Simulation summary

r2SCAN gives LaSc2Ag2In2 (No. 166) a shear modulus of 32.9 GPa, a Young's modulus of 84.0 GPa, a Poisson ratio of 0.27, a density of 6.59 g/cm³, a hydrostatic bulk modulus of 60.5 GPa and a universal anisotropy index of 1.9.